First-principles data

SnSiO4 in F-43m, at 2 GPa by RPBE => effective mass of electrons 0.50 m_e
ordered Sn$_{0.2}$Si$_{0.8}$C in P3m1, +3% strain applied along the [11$\bar{2}$0] axis by GFN1-xTB (tight binding) => effective mass of electrons 0.74 m_e
Hf$_{2}$ZrTiO$_{8}$ in Amm2 by DFT (PBEsol) (remark: doubtful) => effective mass of electrons 1.34 m_e
ordered Hg$_{0.5}$Zn$_{0.5}$S in P3m1 by DFT (PBE) => effective mass of electrons 0.06 m_e
LuIn$_{2}$GaO$_{6}$ in R3 by DFT (PBEsol) => effective mass of electrons 0.25 m_e
anti-K2NiF4-type Ca$_{4}$Sb$_{2}$O, biaxial ε$_{∥}$ = +1.6%, (001) plane by PBE+D3 => effective mass of electrons 0.23 m_e
ordered Hf$_{0.75}$Ti$_{0.25}$O$_{2}$ in Amm2 by DFT (PBEsol) (remark: doubtful) => effective mass of electrons 1.40 m_e
GeSi$_{2}$N$_{4}$ in Pm, biaxial ε$_{∥}$ = -1.2%, (001) plane by DFT (PBEsol) => effective mass of electrons 0.43 m_e
ordered Ge$_{1.5}$Si$_{1.5}$N$_{4}$ in Cc by r2SCAN+D3(BJ) => effective mass of electrons 0.39 m_e
tungsten trioxide (WO$_{3}$) in Pbca, +2% strain applied along the [001] axis by LAK (remark: doubtful) => effective mass of electrons 0.41 m_e [measured: unstrained WO3 (P21/c): electron mass 0.9 m_e (298 K, approximate value)]
LuBiSc2O6 in P4/mmm by DFT (PBEsol) => effective mass of electrons 0.28 m_e
LiAlTi$_{2}$O$_{6}$ in Pmm2 by r2SCAN meta-GGA (remark: doubtful) => effective mass of electrons 2.95 m_e
HfZr$_{2}$SiO$_{8}$ in C2/m by DFT (PBEsol) (remark: doubtful) => effective mass of electrons 0.71 m_e
PbGeSi2O8 in Pm by DFT (PBEsol) => effective mass of electrons 0.29 m_e
Pb2TiSnO6 in P4/mmm by r2SCAN+rVV10 => effective mass of electrons 0.30 m_e
InGa$_{3}$Se$_{3}$S in P3m1 by vdW-DF-cx => effective mass of electrons 0.11 m_e